Computed values

rev-vdW-DF2 run on bare (110)-oriented tungsten surface, ordered monolayer of the sulfonic acid C6H6O3S (R-SO3H → RSO3* + ½ H2, R = phenyl) (remark: this kind of calculation missed its lab check) finished: packing density with the lowest energy per molecule (out of 3.54, 4.04 and 4.72) = 4.72 molecules/nm²
optB88-vdW on rev-vdW-DF2 geometries run on bare Cu(100), ordered monolayer of the alkyne C14H26 (R-C≡CH → RCC* + ½ H2, R = dodecyl) (remark: this kind of calculation missed its lab check) finished: packing density with the lowest energy per molecule (out of 3.94, 4.51 and 5.26) = 3.94 molecules/nm²
rev-vdW-DF2 run on bare (0001)-oriented ruthenium surface, ordered monolayer of the phosphonic acid C11H25O3P (R-PO(OH)2 → RPO3H* + ½ H2, R = undecyl) (remark: this kind of calculation missed its lab check) finished: packing density with the lowest energy per molecule (out of 3.17, 3.97 and 4.54) = 4.54 molecules/nm²
BEEF-vdW on rev-vdW-DF2 geometries run on bare (111) surface of Cu2O, ordered monolayer of the thiol C7H8S (R-SH → RS* + H*, R = benzyl, H* on a surface anion) (remark: this kind of calculation missed its lab check; a non-stoichiometric surface may be more stable; at one density or more, the molecules pull a cation off the surface, and may etch it; at one density or more, includes a rearrangement of the surface) finished: packing density with the lowest energy per molecule (out of 3.23 and 4.84) = 3.23 molecules/nm²
BEEF-vdW on rev-vdW-DF2 geometries run on α-quartz SiO2(0001) surface with a geminal silanol density of 9.7 nm⁻², ordered monolayer of the silanetriol C11H26O4Si (O-H* + R-Si(OH)3 → O-Si(OH)2R* + H2O, R = 11-hydroxyundecyl) (remark: this kind of calculation missed its lab check; the silanes aren't cross-linked; at one density or more, includes a rearrangement of the surface) finished: packing density with the lowest energy per molecule (out of 3.25 and 4.87) = 3.25 molecules/nm²
optB88-vdW on rev-vdW-DF2 geometries run on H/Si(100)-(2×1) (1 H on each dimer atom), ordered monolayer of the alkene C12H7F17 (Si-H* + R-CH=CH2 → Si-CH2CH2R*, R = 1H,1H,2H,2H-perfluorodecyl) (remark: this kind of calculation missed its lab check) finished: packing density with the lowest energy per molecule (out of 2.26 and 3.38) = 3.38 molecules/nm²
r2SCAN+rVV10 on rev-vdW-DF2 geometries run on pristine (001) facet of monoclinic-phase HfO2, ordered monolayer of the carboxylic acid C12H24O2 (R-COOH → RCOO* + H*, R = undecyl, H* on a surface anion) (remark: this kind of calculation missed its lab check; at one density or more, includes a rearrangement of the surface) finished: packing density with the lowest energy per molecule (out of 2.53 and 3.79) = 2.53 molecules/nm²
BEEF-vdW on rev-vdW-DF2 geometries run on clean TiO2 anatase (101), ordered monolayer of the thiol C12H10S (R-SH → RS* + H*, R = biphenyl-4-yl, H* on a surface anion) (remark: this kind of calculation missed its lab check; at one density or more, protons moved, so the layer isn't quite the equation's product) finished: packing density with the lowest energy per molecule (out of 2.58, 3.45 and 5.17) = 3.45 molecules/nm²
r2SCAN+rVV10 on rev-vdW-DF2 geometries run on bare α-Al2O3(0001), ordered monolayer of the phosphonic acid C4H11O3P (R-PO(OH)2 → RPO3H* + H*, R = butyl, H* on a surface anion) (remark: this kind of calculation missed its lab check; at one density or more, protons moved, so the layer isn't quite the equation's product; at one density or more, includes a rearrangement of the surface) finished: packing density with the lowest energy per molecule (out of 2.56, 3.41 and 5.11) = 2.56 molecules/nm²
optB88-vdW on rev-vdW-DF2 geometries run on pristine (-111) facet of monoclinic-phase ZrO2, ordered monolayer of the phosphonic acid C8H19O3P (R-PO(OH)2 → RPO3H* + H*, R = octyl, H* on a surface anion) (remark: this kind of calculation missed its lab check; at one density or more, a proton has passed between the heads, so the equation gives their average form; at one density or more, protons moved, so the layer isn't quite the equation's product) finished: packing density with the lowest energy per molecule (out of 2.25 and 4.51) = 2.25 molecules/nm²
BEEF-vdW on rev-vdW-DF2 geometries run on bare (111)-oriented silver surface, ordered monolayer of the carboxylic acid C9H18O2 (R-COOH → RCOO* + ½ H2, R = octyl) (remark: this kind of calculation missed its lab check) finished: packing density with the lowest energy per molecule (out of 3.97, 4.63 and 5.56) = 3.97 molecules/nm²
BEEF-vdW on rev-vdW-DF2 geometries run on bare Au(111), ordered monolayer of the thiol C6HF5S (R-SH → RS* + ½ H2, R = pentafluorophenyl) (remark: this kind of calculation missed its lab check; without the metal adatoms that real thiolates bind; without the herringbone reconstruction) finished: packing density with the lowest energy per molecule (out of 2.75, 3.43 and 3.92) = 3.43 molecules/nm²
optB88-vdW on rev-vdW-DF2 geometries run on bare TiN(100), ordered monolayer of the phosphonic acid C10H6F17O3P (R-PO(OH)2 → RPO3* + H2, R = 1H,1H,2H,2H-perfluorodecyl) (remark: this kind of calculation missed its lab check) finished: packing density with the lowest energy per molecule (out of 2.8, 3.2 and 3.74) = 2.80 molecules/nm²
BEEF-vdW on rev-vdW-DF2 geometries run on pristine (001) facet of monoclinic-phase WO3, ordered monolayer of the alcohol C8H18O (R-OH → RO* + H*, R = octyl, H* on a surface anion) (remark: this kind of calculation missed its lab check; at one density or more, protons moved, so the layer isn't quite the equation's product) finished: packing density with the lowest energy per molecule (out of 1.84 and 3.69) = 1.84 molecules/nm²
r2SCAN+rVV10 on rev-vdW-DF2 geometries run on bare wurtzite ZnO(10-10), ordered monolayer of the thiol C18H38S (R-SH → RS* + H*, R = octadecyl, H* on a surface anion) (remark: this kind of calculation missed its lab check) finished: packing density with the lowest energy per molecule (out of 2.98, 3.98 and 4.47) = 2.98 molecules/nm²
rev-vdW-DF2 run on bare (110)-oriented tantalum surface, ordered monolayer of the phosphonic acid C12H27O3P (R-PO(OH)2 → RPO3H* + ½ H2, R = dodecyl) (remark: this kind of calculation missed its lab check) finished: packing density with the lowest energy per molecule (out of 3.72, 4.35 and 5.21) = 4.35 molecules/nm²
r2SCAN+rVV10 on rev-vdW-DF2 geometries run on bare Co(0001), ordered monolayer of the carboxylic acid C9H18O2 (R-COOH → RCOO* + ½ H2, R = octyl) (remark: this kind of calculation missed its lab check) finished: packing density with the lowest energy per molecule (out of 3.81, 4.76 and 5.44) = 4.76 molecules/nm²
r2SCAN+rVV10 on rev-vdW-DF2 geometries run on bare (110)-oriented molybdenum surface, ordered monolayer of the sulfonic acid C8H18O3S (R-SO3H → RSO3* + ½ H2, R = octyl) (remark: this kind of calculation missed its lab check) finished: packing density with the lowest energy per molecule (out of 3.58, 4.09 and 4.77) = 4.77 molecules/nm²
optB88-vdW on rev-vdW-DF2 geometries run on 4H-SiC(0001), with one OH on each top Si atom, ordered monolayer of the silanetriol C12H28O3Si (O-H* + R-Si(OH)3 → O-Si(OH)2R* + H2O, R = dodecyl) (remark: this kind of calculation missed its lab check; on the hexagonally stacked one of this polytype's two terraces; the silanes aren't cross-linked) finished: packing density with the lowest energy per molecule (out of 3.49, 4.07 and 4.88) = 4.07 molecules/nm²
BEEF-vdW on rev-vdW-DF2 geometries run on bare rutile SnO2(110), ordered monolayer of the phosphonic acid C18H39O3P (R-PO(OH)2 → RPO3H* + H*, R = octadecyl, H* on a surface anion) (remark: this kind of calculation missed its lab check; sensitive to the slab's thickness; at one density or more, not every molecule is bonded to the surface; at one density or more, protons moved, so the layer isn't quite the equation's product; at one density or more, a proton has passed between the heads, so the equation gives their average form) finished: packing density with the lowest energy per molecule (out of 2.33, 3.11 and 4.66) = 2.33 molecules/nm²